Simulation summary

GAM gives Mg5AgIn in P4/mmm a formation energy of 0.14 eV/atom.
TPSS predicts that Mg2Ta2O7 in C2/m, no. 12 (remark: doubtful: it includes the strain energy of another functional's geometry) has a formation energy of -2.80 eV/atom.
rVV10 predicts that C11H17NS3 in P1, no. 1 has a formation energy of -0.13 eV/atom.
LDA gives NbZr2Se3Te2S in Cm, no. 8 (remark: doubtful: it includes the strain energy of another functional's geometry) a formation energy of -1.10 eV/atom.
PBEsol gives CoPd2Cu4 in R3m a formation energy of 0.03 eV/atom.
LDA gives InGa4As3Bi2 in R3m, no. 160 (remark: doubtful: it includes the strain energy of another functional's geometry) a formation energy of -0.10 eV/atom.
RPA@PBEsol gives TaIr in Pm-3m (remark: doubtful: it includes the strain energy of another functional's geometry) a formation energy of -0.30 eV/atom.
SG4 predicts that RbY2TlSe4 in P-6m2 has a formation energy of -1.52 eV/atom.
LDA predicts that V4WC4P in R-3m has a formation energy of -0.47 eV/atom.
MACE-MPA-0+D3(BJ) (machine-learned potential) gives LiZrRhSi in F-43m, no. 216 a formation energy of -0.86 eV/atom.
LDA predicts that Ba2ZnCd in Imm2 (remark: doubtful: it relaxed to a cell whose proportions differ from the given one's by over 8%) has a formation energy of -0.17 eV/atom.
HSE06 gives Sn5C4O in R-3m, no. 166 a formation energy of 0.93 eV/atom.
OFR2 gives AuPd4In in Cmmm, no. 65 a formation energy of -0.31 eV/atom.
MS-PBEl predicts that Yb3Ag2HgGe3 in Cm, no. 8 (remark: doubtful: it includes the strain energy of another functional's geometry) has a formation energy of -0.59 eV/atom.
SevenNet-l3i5 (machine-learned potential) predicts that C15 HfNi2 in Fd-3m, no. 227 has a formation energy of -0.49 eV/atom.
PBEsol predicts that Mn2Co3In in P-3m1, no. 164 has a formation energy of 0.06 eV/atom.
OFR2 predicts that HgSnAs in C2, no. 5 has a formation energy of 0.09 eV/atom.
PBEsol predicts that MgZn4S4Se in Imm2, no. 44 has a formation energy of -0.89 eV/atom.
r2SCAN predicts that Pb2Sn4BeCdTe8 in Fmmm, no. 69 has a formation energy of -0.26 eV/atom.
SevenNet-l3i5 (machine-learned potential) predicts that SrCa3O12 in C2 has a formation energy of -1.37 eV/atom.
r2SCAN gives Sn3Si2C3 in Fmm2, no. 42 (remark: doubtful: it relaxed to a cell whose proportions differ from the given one's by over 8%) a formation energy of 0.62 eV/atom.
MS-PBEl predicts that Nb2N in I4_1/amd, no. 141 has a formation energy of -0.80 eV/atom. Measurements on Nb2N (hexagonal, P63/mmc) find a formation enthalpy of -61.1 kcal/mol, or -0.883 eV/atom.
PET-OMAD-S (machine-learned potential) predicts that Pt7Pb in Fm-3m, no. 225 has a formation energy of -0.03 eV/atom.
PET-MAD-S 1.6 (machine-learned potential) gives SbSc3S4Te2 in Cm a formation energy of -1.33 eV/atom.
PBEsol gives CuAl2-type In2Cu in I4/mcm a formation energy of -0.02 eV/atom.
PET-OMat-S (machine-learned potential) gives MoAgPt in Cmmm, no. 65 a formation energy of 0.09 eV/atom.
HSE06 gives CrP2Se6 in R3 (remark: doubtful: it includes the strain energy of another functional's geometry) a formation energy of -0.26 eV/atom.
vdW-DF2 gives Ag3Ni3Al in R3m (remark: doubtful: it includes the strain energy of another functional's geometry) a formation energy of 0.12 eV/atom.
r2SCAN gives Mn3Au11 in C2/m, no. 12 (remark: doubtful: it includes the strain energy of another functional's geometry) a formation energy of -0.17 eV/atom.
rVV10 predicts that C2H6Br5SeTa in Cmc2_1, no. 36 has a formation energy of -0.60 eV/atom.
HSE06 gives Ca3PtPd8 in R-3m, no. 166 a formation energy of -0.67 eV/atom.
LDA gives Co3PtSe4S4 in C2/m, no. 12 (remark: doubtful: it includes the strain energy of another functional's geometry) a formation energy of -0.46 eV/atom.